Computed values

NaTlS [#129], at the lattice parameters of AgTlS by rev-vdW-DF2 => lowest optical-branch frequency at the BZ center (negative for an imaginary mode) 44.02 cm-1
ZrV₃ [#225] by r2SCAN+SOC => heat of formation 0.22 eV per atom
NbHfCN [#119] by HSE06 => mean atomic volume 11.4 Å³ per atom
KSnSeS₂ [#1] by PBEsol => static relative permittivity 12.6
KMgCuS₂ [#13], at 4.5 GPa by HISS (remark: without LO-TO splitting) => top zone-centre optical mode 440 cm-1
Zn2CdC3N6 [C2/m] by r²SCAN (remark: doubtful) => hole conductivity effective mass (directional harmonic mean) 0.857 m_0
Mg₃Cu₃S₄Te₂ [#156] by r²SCAN => calculated band-gap energy 0.00 eV
tetragonal PbTiO3 [P4mm], +2.25% shear strain between [001] and [100] by r²SCAN => calculated band-gap energy 2.16 eV
BaSrCa₂Sn₂ [#31] by SevenNet-l3i5+D3(BJ) (machine-learned potential) (remark: without LO-TO splitting) => top zone-centre optical mode 160 cm-1
ordered Sn₀.₅Ge₀.₂₅Si₀.₂₅ [#25], (001)-plane biaxial strain: +1.5%, cell clamped out of plane by LDA => density of states N(E) averaged over approximately E_F ± 0.2 eV 0.045 states/eV per atom, strain-induced change in total energy 5.000 meV per atom, average in-plane stress (tensile positive) 1.939 GPa
CaMgTl₂BrCl₅ [#1], at 1 GPa by PET-MAD-S 1.6 (machine-learned potential) (remark: doubtful) => mean atomic volume 26.7 Å³ per atom
NiPtCu₈ [#83], (001) biaxial strain, ε = -0.8% by PET-MAD-S 1.6 (machine-learned potential) => lowest optical-branch frequency at the BZ center (negative for an imaginary mode) 113.0 cm-1
Ag2HgGeS3Te [Cm] by r²SCAN (remark: doubtful: the gap is so narrow that the bands may be inverted) => hole conductivity effective mass (directional harmonic mean) 0.712 m_0
Sr₃AlO [#221] by HSE06 => calculated band-gap energy 0.00 eV
Ti₂NiH₂ [#139] by HISS (remark: doubtful: it relaxed to a cell whose proportions differ from the given one's by over 8%) => mean atomic volume 9.4 Å³ per atom
In₄AlSb₂P₃ [#8] by HSE03 => calculated band-gap energy 0.68 eV